{"formula": "Ga8SSe5Te2", "case": "two-dimensional structure", "xc": "MS2", "harmonic average of the effective mass of holes over crystal directions [m₀]": 2.233}
{"formula": "monoclinic GaSb3Se4Te2", "sg": "#8", "case": "two-dimensional structure, 2-layer-thick film", "xc": "r2SCAN+D3(BJ)", "remark": "doubtful", "EA [eV]": 4.57}
{"formula": "monoclinic Pb5S4Se3Sn2", "sg": "#5", "case": "P_S (site 1 of 4), sublattice concentration 1/8", "xc": "PBEsol", "theoretical E_gap (HOMO-LUMO) [eV]": 0.000}
{"formula": "Cl2HfN2Zr", "case": "two-dimensional structure", "xc": "PBEsol", "lattice constant a [Å]": 3.572, "vertical distance between the top and bottom atoms [Å]": 6.173}
{"formula": "trigonal GaInN2 (11-20)", "sg": "#156", "case": "8.4 Å thick", "xc": "PBEsol", "average nearest-neighbour interatomic distance [Å]": 1.957, "vertical distance between the film's topmost and bottommost nuclei [Å]": 7.046, "minimum distance between any two atoms [Å]": 1.849}
{"formula": "Sn4Se3S5", "sg": "Cm", "case": "sheet, 2 layers", "xc": "PBE+D3", "energy of cleavage [J m⁻²]": 0.38}
{"formula": "monoclinic GeO4Si (001)", "sg": "#4", "case": "7.0 Å thick", "xc": "HSE06@PBE", "theoretical E_g (direct) [eV]": 4.888}
{"formula": "rhombohedral AgBr2Na", "sg": "#166", "xc": "HSE06", "theoretical largest energy gap near the Fermi level [eV]": 3.595, "theoretical E_gap (HOMO-LUMO) [eV]": 3.595}
{"formula": "rhombohedral GST-124", "sg": "#160", "case": "two-dimensional structure, 1-layer", "xc": "rev-vdW-DF2", "remark": "doubtful", "ionization potential [eV]": 5.32}
{"formula": "antiperovskite Co3InN", "xc": "HSE06", "theoretical energy band gap [eV]": 0.00}
{"formula": "cubic Ag4Br3I", "sg": "#221", "xc": "PBEsol", "E_f [eV/atom]": -0.36}
{"formula": "tetragonal GeMoSi (100)", "sg": "#107", "case": "8.2 Å thick", "xc": "PBE", "surface energy [J m⁻²]": 2.21}